First-principles data

transition-state theory on rev-vdW-DF2//r2SCAN+rVV10 (no better than guessing on published processes) run on clean Mo(110) surface versus an a-SiO2 surface with 4.1 OH groups per nm², initial uptake of dichlorobis(cyclopentadienyl)hafnium with no inhibitor, p_precursor = 10 Pa (remark: this method missed its lab check on sticking probabilities; first steps on ideal surfaces, not a film's selectivity; one patch of a glass that a learned potential made; the reference surface relaxed to a lower form; the slab has a lower form; this approach missed its lab check on selectivity; uptake on Mo(110) may be too high; uptake on SiO2 may be too low) finished: log10 of the ratio of the uptake rate on Mo(110) to that on SiO2 at 150 °C = 3.9, log10 of the ratio of the uptake rate on Mo(110) to that on SiO2 at 250 °C = 4.5, log10 of the ratio of the uptake rate on Mo(110) to that on SiO2 at 350 °C = 4.9